AlCr3O6 (space group P2, no. 3) by r2SCAN+U -> volume 9.4 Å³/atom
Ag3Zr2F14 (space group C2/m, no. 12) by DFT-PBE -> volume 15.9 Å³/atom
rock-salt PbTe (space group Fm-3m, no. 225) by r2SCAN+rVV10 -> shear modulus 28 GPa, Young's modulus 69 GPa; vs measured: shear modulus 22 GPa (cubic, polycrystal, 293 K, isotropic average from single-crystal data), Young's modulus 58 GPa
CaZrAsN (space group P4/nmm) by mBJ -> computed band gap in mBJ 0.11 eV